First-principles data

ilmenite-type Cl₃MnNa by DFT-HSE06 => lowest optical phonon at the zone centre (negative if imaginary) 85.57 cm⁻¹
CsKS (R3̄m) by DFT-HSE06 => theoretical band gap 3.02 eV
CTi₂ (Fd3̄m) by GFN1-xTB (tight binding) => volume 12.7 Å³ per atom
AuGaMgY (F4̄3m), under uniaxial strain of +1% in the [110] direction by r²SCAN+SOC => volume 20.3 Å³ per atom